Calculated properties

- ordered Mg<sub>0.5</sub>Hg<sub>0.5</sub>S (space group P3m1, trigonal): PET-MAD-S 1.6 (machine-learned potential) (remark: without LO-TO splitting) top optical phonon 359 cm-1
- CaAuLi (space group Imm2, orthorhombic): PET-OMat-S (machine-learned potential) (remark: without LO-TO splitting) top optical phonon 362 cm-1
- K<sub>2</sub>RhO<sub>2</sub>F (space group P-3m1, trigonal): PET-OMat-S (machine-learned potential) (remark: without LO-TO splitting) top optical phonon 487 cm-1
- VMo (space group Fd-3m, cubic): DFT (PBEsol) (remark: without LO-TO splitting) top optical phonon 301 cm-1
- Cd2Hg3STe4 (space group R3m): DFT (PBEsol) (remark: without LO-TO splitting) top optical phonon 259 cm-1
- Na<sub>2</sub>TlBiI<sub>4</sub>Br<sub>2</sub> (space group P1, triclinic): r2SCAN meta-GGA (remark: without LO-TO splitting) top optical phonon 153 cm-1
- NbGaF<sub>6</sub> (space group P312, trigonal), (0001) in-plane biaxial strain of +1.6%: DFT (PBEsol) (remark: without LO-TO splitting) top optical phonon 650 cm-1
- Y<sub>2</sub>Cu<sub>2</sub>Zn (space group Immm, orthorhombic): DFT (PBEsol) (remark: without LO-TO splitting) top optical phonon 191 cm-1
- CsK2Br3 (space group P-3m1): N12 (remark: without LO-TO splitting) top optical phonon 133 cm-1
- PrNiB<sub>2</sub> (space group Amm2, orthorhombic): MACE-MPA-0 (machine-learned potential) (remark: not the ground state; doubtful: it relaxed to a cell whose proportions differ from the given one's by over 8%; without LO-TO splitting) top optical phonon 903 cm-1
- Ti2NbAl5 (space group Pmm2): DFT (PBEsol) (remark: without LO-TO splitting) top optical phonon 361 cm-1
- GaAlB<sub>3</sub>N<sub>5</sub> (space group R3m, rhombohedral): DFT (PBEsol) (remark: without LO-TO splitting) top optical phonon 1216 cm-1